Simulation summary

When an In atom (neighbours O at 2.06, 2.09, 2.13, 2.23 and 2.26 Å; nearest metal Ga at 3.04 Å; 2.41 Å from the defect) at an O vacancy (charge +1; the missing O was bonded to 3 In and 1 Zn; nearest metals In at 1.9 Å, Zn at 2.2 Å, In at 2.3 Å, In at 2.4 Å and Ga at 3.3 Å) in amorphous In-Ga-Zn oxide (In:Ga:Zn = 2:1:1) is calculated with HSE06 on r2SCAN geometries (remark: not checked against measurements; a learned potential made the glass; this method's Ga and In couplings were 30 to 70% too small in two measured radicals; the isotropic part lacks core polarization; this form is never the stable one in HSE06), the isotropic hyperfine parameter a for In-115 is 563 MHz, the A_min(¹¹⁵In) (hyperfine principal value of smallest magnitude) is 533 MHz, the principal hyperfine parameter A_ii of ¹¹⁵In (second largest in magnitude) is 536 MHz and the ¹¹⁵In hyperfine coupling tensor principal component (largest in magnitude) is 620 MHz.
We ran HSE06 on r2SCAN geometries on an In atom (neighbours O at 2.04, 2.08, 2.19 and 2.20 Å; nearest metal Zn at 3.01 Å; 1.9 Å from the defect) with the most spin in its sphere at an O vacancy (charge +1; the missing O was bonded to 4 In; nearest metals In at 1.9 Å, In at 2.2 Å, In at 2.3 Å, In at 2.4 Å and Ga at 3.4 Å) in amorphous In-Ga-Zn oxide (In:Ga:Zn = 3:1:2) (remark: not checked against measurements; a learned potential made the glass; it may ionize in a larger cell; this method's Ga and In couplings were 30 to 70% too small in two measured radicals; the isotropic part lacks core polarization) and found that its isotropic hyperfine parameter a for In-115 is 2848 MHz, its A_min(¹¹⁵In) (hyperfine principal value of smallest magnitude) is 2767 MHz, its principal hyperfine parameter A_ii of ¹¹⁵In (second largest in magnitude) is 2773 MHz and its ¹¹⁵In hyperfine coupling tensor principal component (largest in magnitude) is 3004 MHz.
We ran r2SCAN meta-GGA on an In atom (neighbours O at 2.05, 2.11, 2.12, 2.27 and 2.33 Å; nearest metal Zn at 3.10 Å; 2.47 Å from the defect) at interstitial H (charge 0; as H on metal; nearest metals Zn at 1.8 Å, Zn at 2.4 Å, Ga at 2.4 Å, In at 2.5 Å and In at 2.9 Å) in amorphous InGaZnO4 (remark: a learned potential made the glass; this method's Ga and In couplings were 30 to 70% too small in two measured radicals; the isotropic part lacks core polarization; this form is never the stable one in HSE06) and found that its isotropic hyperfine parameter a for In-115 is -97.0 MHz, its A_min(¹¹⁵In) (hyperfine principal value of smallest magnitude) is -90.0 MHz, its principal hyperfine parameter A_ii of ¹¹⁵In (second largest in magnitude) is -99.0 MHz and its ¹¹⁵In hyperfine coupling tensor principal component (largest in magnitude) is -102 MHz.
When an In atom (neighbours O at 2.06, 2.11, 2.15, 2.20, 2.23 and 2.43 Å; nearest metal In at 3.30 Å; 4.75 Å from the defect) at an O vacancy (charge +1; the missing O was bonded to 2 In and 1 Ga; nearest metals Ga at 1.7 Å, In at 1.9 Å, In at 2.7 Å, Ga at 3.1 Å and Ga at 3.3 Å) in a-In-Ga-O (cation ratio In:Ga = 1:1) is calculated with HSE06 on r2SCAN geometries (remark: not checked against measurements; a learned potential made the glass; this method's Ga and In couplings were 30 to 70% too small in two measured radicals; the isotropic part lacks core polarization; this form is never the stable one in HSE06), the isotropic hyperfine parameter a for In-115 is 37.9 MHz, the A_min(¹¹⁵In) (hyperfine principal value of smallest magnitude) is 36.8 MHz, the principal hyperfine parameter A_ii of ¹¹⁵In (second largest in magnitude) is 36.9 MHz and the ¹¹⁵In hyperfine coupling tensor principal component (largest in magnitude) is 39.8 MHz.
We ran HSE06 on r2SCAN geometries on an In atom (neighbours O at 2.05, 2.14, 2.16, 2.16 and 2.26 Å; nearest metal Ga at 2.97 Å; 2.91 Å from the defect) at interstitial H (charge 0; as H on metal; nearest metals Ga at 1.7 Å, Ga at 2.7 Å, In at 2.9 Å, Ga at 3.0 Å and Ga at 3.1 Å) in amorphous In-Ga-Zn oxide (In:Ga:Zn = 1:2:1) (remark: a learned potential made the glass; this method's Ga and In couplings were 30 to 70% too small in two measured radicals; the isotropic part lacks core polarization; this form is never the stable one in HSE06) and found that its isotropic hyperfine parameter a for In-115 is -23.3 MHz, its A_min(¹¹⁵In) (hyperfine principal value of smallest magnitude) is -22.7 MHz, its principal hyperfine parameter A_ii of ¹¹⁵In (second largest in magnitude) is -23.5 MHz and its ¹¹⁵In hyperfine coupling tensor principal component (largest in magnitude) is -23.8 MHz.
We ran HSE06 on r2SCAN geometries on an In atom (neighbours O at 2.12, 2.14, 2.14, 2.14 and 2.18 Å; nearest metal Zn at 3.18 Å; 4.81 Å from the defect) at an O vacancy holding one H (charge 0; as H on metal; the missing O was bonded to 2 In and 1 Zn; nearest metals In at 2.0 Å, In at 2.0 Å, Zn at 3.0 Å, Zn at 3.3 Å and In at 3.7 Å) in a-In-Zn-O (cation ratio In:Zn = 2:1) (remark: not checked against measurements; a learned potential made the glass; it may ionize in a larger cell; this method's Ga and In couplings were 30 to 70% too small in two measured radicals; the isotropic part lacks core polarization; this form is never the stable one in HSE06) and found that its isotropic hyperfine parameter a for In-115 is 62.0 MHz, its A_min(¹¹⁵In) (hyperfine principal value of smallest magnitude) is 61.2 MHz, its principal hyperfine parameter A_ii of ¹¹⁵In (second largest in magnitude) is 61.6 MHz and its ¹¹⁵In hyperfine coupling tensor principal component (largest in magnitude) is 63.3 MHz.
When an In atom (neighbours O at 2.09, 2.10, 2.11, 2.17 and 2.21 Å; nearest metal Zn at 2.93 Å; 4.61 Å from the defect) at interstitial H (charge 0; as H on metal; nearest metals Zn at 1.7 Å, Zn at 1.8 Å, Zn at 2.9 Å, Zn at 3.2 Å and Zn at 3.2 Å) in a-In-Zn-O (cation ratio In:Zn = 1:5) is calculated with HSE06 on r2SCAN geometries (remark: a learned potential made the glass; this method's Ga and In couplings were 30 to 70% too small in two measured radicals; the isotropic part lacks core polarization; this form is never the stable one in HSE06), the isotropic hyperfine parameter a for In-115 is -47.9 MHz, the A_min(¹¹⁵In) (hyperfine principal value of smallest magnitude) is -43.7 MHz, the principal hyperfine parameter A_ii of ¹¹⁵In (second largest in magnitude) is -49.7 MHz and the ¹¹⁵In hyperfine coupling tensor principal component (largest in magnitude) is -50.5 MHz.
When an In atom (neighbours O at 2.07, 2.08, 2.09, 2.10 and 2.29 Å; nearest metal Ga at 3.05 Å; 6.28 Å from the defect) at an O vacancy holding one H (charge 0; as H on metal; the missing O was bonded to 1 In, 1 Ga and 2 Zn; nearest metals Zn at 1.7 Å, Zn at 1.9 Å, Ga at 2.2 Å, In at 2.4 Å and Ga at 3.5 Å) in amorphous 1:4:1 indium-gallium-zinc oxide is calculated with LAK on r2SCAN geometries (remark: not checked against measurements; a learned potential made the glass; the isotropic part lacks core polarization; this form is never the stable one in HSE06), the isotropic hyperfine parameter a for In-115 is 88.0 MHz, the A_min(¹¹⁵In) (hyperfine principal value of smallest magnitude) is 85.0 MHz, the principal hyperfine parameter A_ii of ¹¹⁵In (second largest in magnitude) is 85.0 MHz and the ¹¹⁵In hyperfine coupling tensor principal component (largest in magnitude) is 93.0 MHz.
We ran r2SCAN meta-GGA on an In atom (neighbours O at 2.06, 2.10, 2.10, 2.14 and 2.29 Å; nearest metal Ga at 3.06 Å; 5.05 Å from the defect) at an O vacancy (charge +1; the missing O was bonded to 4 In; nearest metals In at 2.2 Å, In at 2.3 Å, In at 2.5 Å, In at 2.7 Å and Ga at 3.3 Å) in amorphous 4:1:1 indium-gallium-zinc oxide (remark: not checked against measurements; a learned potential made the glass; it may ionize in a larger cell; this method's Ga and In couplings were 30 to 70% too small in two measured radicals; the isotropic part lacks core polarization; this form is never the stable one in HSE06) and found that its isotropic hyperfine parameter a for In-115 is 180 MHz, its A_min(¹¹⁵In) (hyperfine principal value of smallest magnitude) is 176 MHz, its principal hyperfine parameter A_ii of ¹¹⁵In (second largest in magnitude) is 177 MHz and its ¹¹⁵In hyperfine coupling tensor principal component (largest in magnitude) is 187 MHz.
When an In atom (neighbours O at 2.09, 2.10, 2.12, 2.23 and 2.36 Å; nearest metal In at 3.07 Å; 4.68 Å from the defect) at an O vacancy (charge +1; the missing O was bonded to 3 In and 1 Ga; nearest metals Ga at 1.8 Å, In at 2.3 Å, In at 2.4 Å, In at 3.2 Å and In at 3.7 Å) in a-In-Ga-O (cation ratio In:Ga = 3:1) is calculated with HSE06 on r2SCAN geometries (remark: not checked against measurements; a learned potential made the glass; it may ionize in a larger cell; this method's Ga and In couplings were 30 to 70% too small in two measured radicals; the isotropic part lacks core polarization; this form is never the stable one in HSE06), the isotropic hyperfine parameter a for In-115 is 129 MHz, the A_min(¹¹⁵In) (hyperfine principal value of smallest magnitude) is 125 MHz, the principal hyperfine parameter A_ii of ¹¹⁵In (second largest in magnitude) is 126 MHz and the ¹¹⁵In hyperfine coupling tensor principal component (largest in magnitude) is 135 MHz.
We ran LAK on r2SCAN geometries on an In atom (neighbours O at 2.08, 2.10, 2.12, 2.17 and 2.18 Å; nearest metal In at 3.09 Å; 4.69 Å from the defect) at an O vacancy (charge +1; the missing O was bonded to 4 Zn; nearest metals Zn at 1.8 Å, Zn at 1.8 Å, Zn at 1.9 Å, Zn at 2.1 Å and Ga at 3.4 Å) in amorphous 5:1:6 indium-gallium-zinc oxide (remark: not checked against measurements; a learned potential made the glass; it may ionize in a larger cell; the isotropic part lacks core polarization; this form is never the stable one in HSE06) and found that its isotropic hyperfine parameter a for In-115 is 99.0 MHz, its A_min(¹¹⁵In) (hyperfine principal value of smallest magnitude) is 95.0 MHz, its principal hyperfine parameter A_ii of ¹¹⁵In (second largest in magnitude) is 95.0 MHz and its ¹¹⁵In hyperfine coupling tensor principal component (largest in magnitude) is 105 MHz.
When an In atom (neighbours O at 2.04, 2.13, 2.15 and 2.52 Å; nearest metal Ga at 2.92 Å; 2.04 Å from the defect) with the most spin in its sphere at an O vacancy (charge +1; the missing O was bonded to 2 In, 1 Ga and 1 Zn; nearest metals In at 2.0 Å, In at 2.0 Å, Ga at 2.2 Å, Zn at 2.5 Å and Zn at 3.6 Å) in amorphous 1:3:2 indium-gallium-zinc oxide is calculated with HSE06 on r2SCAN geometries (remark: not checked against measurements; a learned potential made the glass; this method's Ga and In couplings were 30 to 70% too small in two measured radicals; the isotropic part lacks core polarization; this form is never the stable one in HSE06), the isotropic hyperfine parameter a for In-115 is 4021 MHz, the A_min(¹¹⁵In) (hyperfine principal value of smallest magnitude) is 3941 MHz, the principal hyperfine parameter A_ii of ¹¹⁵In (second largest in magnitude) is 3946 MHz and the ¹¹⁵In hyperfine coupling tensor principal component (largest in magnitude) is 4176 MHz.
We ran HSE06 on r2SCAN geometries on an In atom (neighbours O at 2.09, 2.10, 2.11, 2.17 and 2.21 Å; nearest metal Ga at 3.07 Å; 2.34 Å from the defect) at an O vacancy (charge +1; the missing O was bonded to 4 In; nearest metals In at 1.9 Å, In at 2.1 Å, In at 2.3 Å, In at 2.5 Å and Ga at 3.4 Å) in a-In-Ga-O (cation ratio In:Ga = 2:1) (remark: not checked against measurements; a learned potential made the glass; it may ionize in a larger cell; this method's Ga and In couplings were 30 to 70% too small in two measured radicals; the isotropic part lacks core polarization; this form is never the stable one in HSE06) and found that its isotropic hyperfine parameter a for In-115 is 319 MHz, its A_min(¹¹⁵In) (hyperfine principal value of smallest magnitude) is 307 MHz, its principal hyperfine parameter A_ii of ¹¹⁵In (second largest in magnitude) is 309 MHz and its ¹¹⁵In hyperfine coupling tensor principal component (largest in magnitude) is 340 MHz.
When an In atom (neighbours O at 2.15, 2.17, 2.18, 2.20, 2.22 and 2.25 Å; nearest metal Zn at 2.98 Å; 4.58 Å from the defect) at interstitial H (charge 0; as H on metal; nearest metals Zn at 1.8 Å, Ga at 2.6 Å, Zn at 2.8 Å, In at 2.8 Å and In at 3.1 Å) in amorphous 4:2:3 indium-gallium-zinc oxide is calculated with LAK on r2SCAN geometries (remark: a learned potential made the glass; the structure isn't a minimum in HSE06; the isotropic part lacks core polarization; this form is never the stable one in HSE06), the isotropic hyperfine parameter a for In-115 is 59.9 MHz, the A_min(¹¹⁵In) (hyperfine principal value of smallest magnitude) is 54.4 MHz, the principal hyperfine parameter A_ii of ¹¹⁵In (second largest in magnitude) is 55.0 MHz and the ¹¹⁵In hyperfine coupling tensor principal component (largest in magnitude) is 70.4 MHz.
We ran r2SCAN meta-GGA on an In atom (neighbours O at 2.14, 2.16, 2.18, 2.20 and 2.25 Å; nearest metal Ga at 2.96 Å; 2.13 Å from the defect) with the most spin in its sphere at an O vacancy (charge +1; the missing O was bonded to 1 In and 2 Ga; nearest metals Ga at 2.1 Å, In at 2.1 Å, Ga at 2.6 Å, Ga at 2.9 Å and Ga at 3.4 Å) in a-In-Ga-O (cation ratio In:Ga = 1:5) (remark: not checked against measurements; a learned potential made the glass; it may ionize in a larger cell; this method's Ga and In couplings were 30 to 70% too small in two measured radicals; the isotropic part lacks core polarization; this form is never the stable one in HSE06) and found that its isotropic hyperfine parameter a for In-115 is 2830 MHz, its A_min(¹¹⁵In) (hyperfine principal value of smallest magnitude) is 2789 MHz, its principal hyperfine parameter A_ii of ¹¹⁵In (second largest in magnitude) is 2791 MHz and its ¹¹⁵In hyperfine coupling tensor principal component (largest in magnitude) is 2912 MHz.
When an In atom (neighbours O at 2.06, 2.07, 2.07 and 2.07 Å; nearest metal Zn at 3.12 Å; 2.58 Å from the defect) at an O vacancy (charge +1; the missing O was bonded to 2 In and 1 Ga; nearest metals In at 2.1 Å, Ga at 2.5 Å, In at 2.6 Å, Zn at 3.1 Å and In at 4.0 Å) in amorphous In-Ga-Zn oxide (In:Ga:Zn = 1:1:2) is calculated with LAK on r2SCAN geometries (remark: not checked against measurements; a learned potential made the glass; the isotropic part lacks core polarization; this form is never the stable one in HSE06), the isotropic hyperfine parameter a for In-115 is 102 MHz, the A_min(¹¹⁵In) (hyperfine principal value of smallest magnitude) is 85.0 MHz, the principal hyperfine parameter A_ii of ¹¹⁵In (second largest in magnitude) is 87.0 MHz and the ¹¹⁵In hyperfine coupling tensor principal component (largest in magnitude) is 135 MHz.
When an In atom (neighbours O at 2.12, 2.12, 2.13, 2.19 and 2.27 Å; nearest metal In at 3.10 Å; 4.94 Å from the defect) at an O vacancy (charge +1; the missing O was bonded to 2 In, 1 Ga and 1 Zn; nearest metals Ga at 1.9 Å, In at 2.4 Å, In at 2.5 Å, Zn at 2.5 Å and In at 3.6 Å) in amorphous 3:1:1 indium-gallium-zinc oxide is calculated with r2SCAN meta-GGA (remark: not checked against measurements; a learned potential made the glass; it may ionize in a larger cell; this method's Ga and In couplings were 30 to 70% too small in two measured radicals; the isotropic part lacks core polarization; this form is never the stable one in HSE06), the isotropic hyperfine parameter a for In-115 is 276 MHz, the A_min(¹¹⁵In) (hyperfine principal value of smallest magnitude) is 273 MHz, the principal hyperfine parameter A_ii of ¹¹⁵In (second largest in magnitude) is 274 MHz and the ¹¹⁵In hyperfine coupling tensor principal component (largest in magnitude) is 280 MHz.
We ran HSE06 on r2SCAN geometries on an In atom (neighbours O at 2.07, 2.13, 2.26 and 2.29 Å; nearest metal Zn at 2.93 Å; 1.61 Å from the defect) with the most spin in its sphere at an O vacancy (charge +1; the missing O was bonded to 3 In and 1 Ga; nearest metals In at 1.6 Å, Ga at 2.0 Å, In at 2.5 Å, In at 2.7 Å and Zn at 3.3 Å) in amorphous 3:2:1 indium-gallium-zinc oxide (remark: not checked against measurements; a learned potential made the glass; it may ionize in a larger cell; this method's Ga and In couplings were 30 to 70% too small in two measured radicals; the isotropic part lacks core polarization; this form is never the stable one in HSE06) and found that its isotropic hyperfine parameter a for In-115 is 3323 MHz, its A_min(¹¹⁵In) (hyperfine principal value of smallest magnitude) is 3295 MHz, its principal hyperfine parameter A_ii of ¹¹⁵In (second largest in magnitude) is 3297 MHz and its ¹¹⁵In hyperfine coupling tensor principal component (largest in magnitude) is 3379 MHz.
When an In atom (neighbours O at 2.09, 2.18, 2.20 and 2.42 Å; nearest metal Ga at 3.09 Å; 2.07 Å from the defect) with the most spin in its sphere at an O vacancy (charge +1; the missing O was bonded to 1 In and 2 Ga; nearest metals In at 2.1 Å, Ga at 2.3 Å, Ga at 2.4 Å, In at 3.1 Å and Ga at 3.5 Å) in a-In-Ga-O (cation ratio In:Ga = 1:2) is calculated with r2SCAN meta-GGA (remark: not checked against measurements; a learned potential made the glass; this method's Ga and In couplings were 30 to 70% too small in two measured radicals; the isotropic part lacks core polarization; this form is never the stable one in HSE06), the isotropic hyperfine parameter a for In-115 is 6219 MHz, the A_min(¹¹⁵In) (hyperfine principal value of smallest magnitude) is 6133 MHz, the principal hyperfine parameter A_ii of ¹¹⁵In (second largest in magnitude) is 6137 MHz and the ¹¹⁵In hyperfine coupling tensor principal component (largest in magnitude) is 6386 MHz.
When an In atom (neighbours O at 2.07, 2.10, 2.20, 2.22 and 2.23 Å; H at 2.11 Å; nearest metal Zn at 2.96 Å; 2.07 Å from the defect) at an O vacancy holding two H (charge +1; as two H on metals; the missing O was bonded to 3 In; nearest metals In at 2.1 Å, In at 2.1 Å, In at 2.2 Å, Zn at 3.3 Å and Zn at 3.4 Å) in amorphous In-Zn oxide (In:Zn = 5:1) is calculated with LAK on r2SCAN geometries (remark: a learned potential made the glass; the structure isn't a minimum in HSE06; the isotropic part lacks core polarization; this form is never the stable one in HSE06), the isotropic hyperfine parameter a for In-115 is -48.2 MHz, the A_min(¹¹⁵In) (hyperfine principal value of smallest magnitude) is -45.6 MHz, the principal hyperfine parameter A_ii of ¹¹⁵In (second largest in magnitude) is -47.6 MHz and the ¹¹⁵In hyperfine coupling tensor principal component (largest in magnitude) is -51.4 MHz.
When an In atom (neighbours O at 2.19, 2.20, 2.21, 2.22, 2.24 and 2.33 Å; nearest metal Zn at 3.02 Å; 4.65 Å from the defect) at an O vacancy (charge +1; the missing O was bonded to 3 In and 1 Zn; nearest metals In at 2.2 Å, In at 2.2 Å, Zn at 2.7 Å, In at 2.8 Å and Zn at 3.7 Å) in amorphous 10:1:1 indium-gallium-zinc oxide is calculated with r2SCAN meta-GGA (remark: not checked against measurements; a learned potential made the glass; this method's Ga and In couplings were 30 to 70% too small in two measured radicals; the isotropic part lacks core polarization; this form is never the stable one in HSE06), the isotropic hyperfine parameter a for In-115 is 127 MHz, the A_min(¹¹⁵In) (hyperfine principal value of smallest magnitude) is 121 MHz, the principal hyperfine parameter A_ii of ¹¹⁵In (second largest in magnitude) is 122 MHz and the ¹¹⁵In hyperfine coupling tensor principal component (largest in magnitude) is 138 MHz.
When an In atom (neighbours O at 2.03, 2.11, 2.14, 2.19 and 2.41 Å; nearest metal Ga at 3.18 Å; 4.86 Å from the defect) at an O vacancy (charge +1; the missing O was bonded to 2 Ga and 2 Zn; nearest metals Ga at 1.8 Å, Zn at 2.2 Å, Zn at 2.4 Å, Ga at 3.0 Å and Zn at 3.1 Å) in amorphous In-Ga-Zn oxide (In:Ga:Zn = 1:3:6) is calculated with HSE06 on r2SCAN geometries (remark: not checked against measurements; a learned potential made the glass; it may ionize in a larger cell; this method's Ga and In couplings were 30 to 70% too small in two measured radicals; the isotropic part lacks core polarization; this form is never the stable one in HSE06), the isotropic hyperfine parameter a for In-115 is 156 MHz, the A_min(¹¹⁵In) (hyperfine principal value of smallest magnitude) is 154 MHz, the principal hyperfine parameter A_ii of ¹¹⁵In (second largest in magnitude) is 154 MHz and the ¹¹⁵In hyperfine coupling tensor principal component (largest in magnitude) is 162 MHz.
When an In atom (neighbours O at 2.12, 2.21, 2.22, 2.23, 2.29 and 2.31 Å; nearest metal Zn at 3.06 Å; 3.09 Å from the defect) at interstitial H (charge 0; as H on metal; nearest metals Zn at 1.7 Å, In at 2.0 Å, Zn at 2.8 Å, Zn at 2.9 Å and Zn at 3.0 Å) in amorphous In-Ga-Zn oxide (In:Ga:Zn = 2:1:3) is calculated with HSE06 on r2SCAN geometries (remark: a learned potential made the glass; the structure isn't a minimum in HSE06; this method's Ga and In couplings were 30 to 70% too small in two measured radicals; the isotropic part lacks core polarization; this form is never the stable one in HSE06), the isotropic hyperfine parameter a for In-115 is -37.3 MHz, the A_min(¹¹⁵In) (hyperfine principal value of smallest magnitude) is -36.5 MHz, the principal hyperfine parameter A_ii of ¹¹⁵In (second largest in magnitude) is -37.0 MHz and the ¹¹⁵In hyperfine coupling tensor principal component (largest in magnitude) is -38.5 MHz.
When an In atom (neighbours O at 2.04, 2.14, 2.14, 2.27 and 2.29 Å; nearest metal In at 3.28 Å; 2.6 Å from the defect) at an O vacancy (charge +1; the missing O was bonded to 2 In, 1 Ga and 1 Zn; nearest metals Zn at 1.9 Å, In at 2.2 Å, Ga at 2.4 Å, In at 2.6 Å and Zn at 3.1 Å) in amorphous 2:1:2 indium-gallium-zinc oxide is calculated with HSE06 on r2SCAN geometries (remark: not checked against measurements; a learned potential made the glass; it may ionize in a larger cell; this method's Ga and In couplings were 30 to 70% too small in two measured radicals; the isotropic part lacks core polarization; this form is never the stable one in HSE06), the isotropic hyperfine parameter a for In-115 is 282 MHz, the A_min(¹¹⁵In) (hyperfine principal value of smallest magnitude) is 275 MHz, the principal hyperfine parameter A_ii of ¹¹⁵In (second largest in magnitude) is 276 MHz and the ¹¹⁵In hyperfine coupling tensor principal component (largest in magnitude) is 295 MHz.